Simulation summary

CuYTe2 in R3m, on the lattice of CuInTe2 | DFT-PBEsol (remark: without LO-TO splitting) | top zone-centre optical mode: 233 cm^-1
PtNi2Si4 in R-3m, at 3 GPa | DFT-PBEsol (remark: without LO-TO splitting) | top zone-centre optical mode: 395 cm^-1
Mg3BeTe4 in P-43m | DFT-HSE06 | calculated bandgap: 3.26 eV
Ba2SeH2 in I4/mmm, -1% biaxial strain in the (100) plane | DFT-r2SCAN | strain energy: 1.302 meV/atom | half-trace of the in-plane stress tensor (compression negative): -0.866 GPa
HfNbSi in Ima2 | DFT-r2SCAN | average volume per atom: 17.3 Å³ per atom
LuClI2 in P2_1/m | r2SCAN+rVV10 (remark: doubtful: it includes the strain energy of another functional's geometry) | ΔEf: -2.02 eV per atom
BeZnSn2P2As2 in P1 | PET-OMat-S (machine-learned potential) | GH: 38.83 GPa | Young's modulus (Voigt–Reuss–Hill average): 96.30 GPa | VRH Poisson's ratio: 0.240 | longitudinal sound speed in the polycrystalline material: 4.899 km s⁻¹ | polycrystalline shear wave velocity: 2.865 km s⁻¹ | θD from elastic constants: 332.7 K
ordered AlP0.5Sb0.5 in R3m, on the lattice of Ga2PSb | DFT-HSE06 | calculated minimum direct band gap: 1.146 eV